First-principles data

r²SCAN+rVV10 predicts that ZrCl₄ on clean amorphous Al₂O₃ (molecular adsorption, coverage 0.90 nm⁻²) (remark: not checked against measurements; one small patch, and a learned potential made the glass; at best metastable, as a reacted form is lower in r2SCAN+rVV10) has an adsorption energy (negative if bound) of -3.10 eV.
r2SCAN meta-GGA predicts that Ge diffusion along the Σ11 (113)[1-10] symmetric tilt grain boundary in fcc Cu (remark: this method missed its lab check) has a diffusion activation energy along [11̄0], including any defect formation of 1.24 eV, a diffusion activation energy along [332̄], including any defect formation of 1.68 eV, an activation energy in the easiest direction minus the bulk value of -0.51 eV and a ΔQ + E_seg for the direction of lowest activation energy, with ΔQ = Qgb − Q_bulk of -0.66 eV.